Simulation summary

orthorhombic SbB3N4 (Amm2) by optB88-vdW -> calculated band gap 0.00 eV
C26H20N2O4Se4 (C2/c) by HSE06+D3(BJ) -> calculated band gap 1.54 eV
rhombohedral perovskite BiAlO3, -0.5% isotropic strain within the (11-20) plane by DD-r²SCANH -> calculated band gap 4.67 eV
triclinic C4H5BrClN3 (P-1), +3% isotropic strain within the (001) plane by r²SCAN+rVV10 -> calculated band gap 2.69 eV
rhombohedral Ni5Sn intermetallic (R32), spin polarisation off by TM -> calculated band gap 0.00 eV
tetragonal hafnium vanadium germanide Hf2VGe2 (P4/mbm) by LDA -> calculated band gap 0.00 eV
tetragonal zirconium tantalum nickel silicide ZrTaNi2Si4 (P4mm) by PBEsol+SOC -> calculated band gap 0.00 eV
Ruddlesden-Popper Ba2SnO4 (I4/mmm), +1.5% shear strain between [110] and [001] by DSH -> calculated band gap 5.64 eV
tetragonal ordered Mo0.125W0.875 (P4/mmm) by PBEsol -> calculated band gap 0.00 eV
W2Mo2CrN5 (P3m1), P3m1 order with 9% unlike pairs by TM -> calculated band gap 0.00 eV
trigonal barium ruthenium platinum oxide BaRuPtO6 (P312) by HSE06 -> calculated band gap 0.00 eV
monoclinic Sc4Sb2Se9 (Cm) by r²SCAN+D3(BJ) -> calculated band gap 0.98 eV
NiCu2Al4 (Cmmm) by PBEsol -> calculated band gap 0.00 eV
Ti5Cu6Al (Immm), +1.6% biaxial strain in the (010) plane by r2SCAN -> calculated band gap 0.00 eV
tetragonal TiTa4W5 intermetallic (P4/mmm) by PBEsol+DMFT -> calculated band gap 0.00 eV
YCr2Ge2 (I4/mmm), at 7.5 GPa by PBEsol -> calculated band gap 0.00 eV
orthorhombic Fe5Al3 intermetallic (Cmmm), ε = +1.5% along [001], all other strain components zero by WC -> calculated band gap 0.00 eV
NbV2W9 (Immm), +5.4% shear strain between [010] and [001] by r2SCAN -> calculated band gap 0.00 eV
dimorphite (As4S3) (Pnma), pressure: 2 GPa by rev-vdW-DF2 -> calculated band gap 1.32 eV
triclinic Mg3ZnCd2S4Se2 (P1) by HSE06 -> calculated band gap 3.23 eV
tetragonal titanium niobium carbide TiNb4C4 (I4/m) by r2SCAN -> calculated band gap 0.00 eV
tetragonal magnesium cadmium zinc selenide Mg2CdZn2Se5 (I-4m2), +1.2% axial strain in the [100] direction by r²SCANh -> calculated band gap 2.63 eV
PtCo2 (Fd-3m), spins up-up-down-down by PBEsol+SOC -> calculated band gap 0.00 eV
Hf2PbC MAX phase by HSE06 -> calculated band gap 0.00 eV